Task: estimate the r²SCAN result for Pt at a substitutional site (Pt_Si) in silicon (charge 0) (remark: such values missed their lab check; the ground state's spin is unsure; one k-point can split like atoms by about 0.3 eV; the frozen core may make Si's shifts 10 to 20% too large).
Answer: initial-state Si 2p binding-energy shift from the perfect crystal (one atom 2.3 Å from the defect's centre, the 3rd highest in value of 3 sorts there) -0.62 eV, initial-state Si 2p binding-energy shift from the perfect crystal (one atom 2.3 Å from the defect's centre, the 2nd highest in value of 3 sorts there) 0.25 eV, initial-state Si 2p binding-energy shift from the perfect crystal (mean over 2 atoms 2.3 Å from the defect's centre, the highest in value of 3 sorts there) 0.33 eV, initial-state Si 2p binding-energy shift from the perfect crystal (one atom 3.7 Å from the defect's centre) -0.12 eV, initial-state Si 2p binding-energy shift from the perfect crystal (mean over 2 atoms 3.8 Å from the defect's centre, the lower in value of 2 sorts there) -0.15 eV and initial-state Si 2p binding-energy shift from the perfect crystal (mean over 6 atoms 3.8 Å from the defect's centre, the higher in value of 2 sorts there) 0.08 eV